Computed values

We ran rev-vdW-DF2 on the band of the Hf-O stretch of O bonded to Ga and Hf (mixed with the Ga-O stretch of O bonded to Ga and Hf; one mode per cell) at the reacting site after the step HfCl4 → HfCl3* + Cl* on clean (010) surface of the β polymorph of Ga2O3 (slab model with a cell area of 1.4 nm²) (remark: other bonds also changed, which the equation doesn't show; the product may have lower forms) and found that its mean length of the bonds involved in the stretch is 1.882 Å. When the etch step (*N)3Si(NH2) + HF(g) + H2O(g) → (*N)3SiF + H2O(g) + NH3(g) (HF replacing NH2, with H2O as the proton's relay) on β-Si3N4(10-10) slab capped with 4.5 NH2/nm² and 4.5 NH/nm² (lateral cell size: 1.32 nm²) is calculated with HSE06-D3(BJ)//r2SCAN+rVV10 (remark: r2SCAN+rVV10 missed its lab check on barriers; a proton is already shared or passed in the adsorbed state), the reaction barrier measured from the adsorbed initial state is 0.95 eV. When the recoil ejection of HfCl from the surface of amorphous HfO2 slab, bare before O was replaced by 2 Cl at 0.8 per nm² (outward kick normal to the surface on all of HfCl including shared ligands, 5 Hf-O and 1 Cl-Hf bonds to the surface, Hf 1.50 Å below the highest atom, A = 1.19 nm², T = 0 K) is calculated with DFT-r2SCAN (remark: a learned potential made the glass), the average net atomic charge (Bader) per O atom bonded to it before the recoil is applied is -1.27 e. We ran optB88-vdW//rev-vdW-DF2 on atomic Si adsorbed on Si-terminated Mo3Si(110) precovered with 4.4 Cl per nm² (1.35 nm² cell) (remark: the same calculation in rev-vdW-DF2 missed its lab check on clean surfaces) and found that its formation energy ΔE_f with respect to gaseous SiH4 and H2 is -0.26 eV and its shift in adsorption energy vs. the clean surface (positive if weaker) is 0.13 eV. We ran a mean-field microkinetic model on RPBE//rev-vdW-DF2 (worse than guessing on published processes) on thermal ALD of HfN on Hf/N-terminated HfN(100) from HfCpCl3, then NH3 (doses: 10 Pa for 2 s then 100 Pa for 10 s, with 5 s purges) (remark: this model missed its lab check; the model lacks some of a nitride's states, so a lack of growth may be false; growth from the precursor alone may be false; the model has no sink for the precursor's carbon, so any that stays limits growth; saturation is unsure, as dense layers rebuild the surface; no growth of HfN; that may be false, as this functional puts deposition too far uphill) and found that its net number of Hf atoms deposited per unit area per cycle at 100 °C is 0.00 atoms/nm², its net number of N atoms deposited per unit area per cycle at 100 °C is 0.00 atoms/nm², its net number of Hf atoms deposited per unit area per cycle at 200 °C is 0.00 atoms/nm², its net number of N atoms deposited per unit area per cycle at 200 °C is 0.00 atoms/nm², its net number of Hf atoms deposited per unit area per cycle at 400 °C is 0.012 atoms/nm² and its net number of N atoms deposited per unit area per cycle at 400 °C is 0.016 atoms/nm². We ran r2SCAN+rVV10 on an individual In atom on the (100) surface of Cu (remark: this method missed its lab check on barriers) and found that its lowest hopping diffusion barrier is 0.276 eV and its E_exch, barrier for swapping with a top-layer atom is 0.905 eV. We ran DFT-r2SCAN on interstitial Na at the threading mixed (a+c) dislocation in AlN (space group P63mc) (Burgers vector 1/3⟨11-23⟩, line along [0001], glide plane (1-100), lowest core structure found, one defect per 10.0 Å of line) and found that its nearest-neighbor distance of Na at the dislocation core, charge state +1 is 2.17 Å, its Löwdin Q(Na), core site, charge state +1 is 0.81 e, its lowest-energy site to core center distance (q = +1) is 3.1 Å and its percentage excess in Voronoi volume, in the pristine core, at its preferred site in charge state +1 is 7.0 %. We ran r2SCAN with half a core hole on an O atom (neighbours Ga at 1.82 Å (which has 4 O), In at 2.12 Å (6 O), In at 2.20 Å (6 O)) in a-InGaO (In:Ga = 1:5) (defect-free, melt-quenched sample 7, broadened by 1 eV, energy scale aligned to the experimental peak of ZnO) (remark: such values missed their lab check; a learned potential made the glass) and found that its O K-edge XANES onset energy at σ = 0.25 Mb is 531.84 eV, its O K-edge absorption centroid position in the 528–548 eV window is 538.88 eV, its O K-edge XANES peak energy (peak 1 of 4) is 534.0 eV, its O K-edge photoabsorption peak location (no. 2 of 4) is 536.4 eV, its E_peak (O K-edge absorption, peak 3 of 4) is 539.1 eV and its location of the 4th of 4 maxima in the O K-edge absorption cross-section is 544.3 eV. When the reaction O-InMe2* + glycol → O-InMe(OCH2CH2OH)* + CH4 (co-reactant's ligand exchange; following O-H* + InMe3 → O-InMe2* + CH4; the grafted In is bonded to one O and one OH of the surface) on (101) surface of α-cristobalite SiO2 with 4.9 Q³ silanols per nm² (computational cell spanning 1.63 nm^2) is calculated with RPBE//r2SCAN+rVV10 (remark: not checked against measurements; includes a rearrangement of the surface), the ΔE_ads of the pre-reaction complex (negative when bound) is -0.54 eV. When a Ga atom (with a share of the trapped electrons; neighbours O at 1.85, 1.88 and 1.97 Å; nearest metal Ga at 2.65 Å; 1.42 Å from the defect) at an O vacancy (charge 0; the missing O was bonded to 2 Ga and 1 Zn; nearest metals Ga at 1.4 Å, Ga at 1.5 Å, Zn at 2.1 Å, Zn at 3.1 Å and Ga at 3.1 Å) in a-GaZnO (Ga:Zn = 2:1) is calculated with DFT-r2SCAN (remark: not checked against measurements; a learned potential made the glass; with the core hole its sign may differ), the Ga 1s XPS binding energy shift (initial-state approximation) referenced to the mean of all Ga sites in the defect-free film is 0.10 eV and the defect-induced initial-state shift in the Ga 1s binding energy of the same atom is 0.29 eV. We ran DFT-HSE06 on a Si vacancy near the SiO2/4H-SiC(1-100) interface (4H-SiC side of interface 1, 1.0 Å deep, C_3O_1 site) (remark: one site in one model; the defect moves or rebonds away from this site; includes a wider rearrangement of the stack; this method missed its lab check; includes rebonding) and found that its vertical +1-to-0 level measured from the valence band maximum of 4H-SiC is 2.83 eV, its E(q = 0, geometry of q = +1) − E(q = 0, relaxed geometry) is 1.24 eV, its vertical 0-to-+1 level measured from the valence band maximum of 4H-SiC is 0.58 eV, its E(q = +1, geometry of q = 0) − E(q = +1, relaxed geometry) is 1.01 eV and its mass-weighted structural difference between the equilibrium geometries in charge states +1 and 0 is 8.3 amu^½ Å. We ran DFT-r2SCAN on interstitial vanadium diffusion in tantalum boride (TaB2) (space group P6/mmm) and found that its μ(V) in the lowest-energy state is 0 μB, its defect-induced volume change upon relaxation, lowest-energy state is 22.5 Å^3 and its nearest vanadium-boron separation in the lowest-energy state is 1.97 Å.